Compound & System & Functional & Result \\
\hline
SiH₂CH₃* on Co/Si-terminated CoSi(100) precovered with 3.4 CO/nm² & 1.17 nm² cell & rev-vdW-DF2 & shortest bond from adsorbate Si to surface Co 2.31 Å; shortest bond from adsorbate Si to surface Si 2.69 Å; shortest bond from adsorbate H to surface Co 1.58 Å; C-H bond length within the adsorbate 1.10 Å; C-Si bond length within the adsorbate 1.89 Å; longest Si-H bond length within the adsorbate 1.74 Å \\
adsorbed SiHI₂ on the silicon-terminated (111) surface of CoSi₂ already bearing 1.8 PF₃ per square nanometer & 1.12 nm² cell & rev-vdW-DF2 & shortest bond from adsorbate Si to surface Co 2.29 Å; shortest bond from adsorbate Si to surface Si 2.83 Å; I-Si bond length within the adsorbate 2.54 Å; Si-H bond length within the adsorbate 1.50 Å \\